First-principles data

- 5L MoS<sub>2</sub> (AbA/BaB/AcA/CaC/AcA), stacking listed bottom to top, anions in uppercase: rev-vdW-DF2 (remark: not checked against measurements; this method probably binds layers somewhat too strongly) interlayer binding energy (per interface) 22.74 meV/Å²
- a stack of α-In2Se3-type In2S3 (fourfold side up), α-In2Se3-type In2S3 (fourfold side down) and α-In2Se3-type In2S3 (fourfold side down) (bottom to top) in AcBbA BcCaB CaAbC stacking, sites lettered from the bottom, anions in capitals: optB86b-vdW (remark: not checked against measurements; rough, as the gap is nearly or fully closed; this method probably binds layers somewhat too strongly) interlayer binding energy (per interface) 19.47 meV/Å²
- AbbA–BccB–CbbC–BccB-stacked 4L GaSe, stacking listed bottom to top, anions in uppercase: DFT-LDA (remark: not checked against measurements; the LDA lacks long-range dispersion) interlayer binding energy (per interface) 8.83 meV/Å²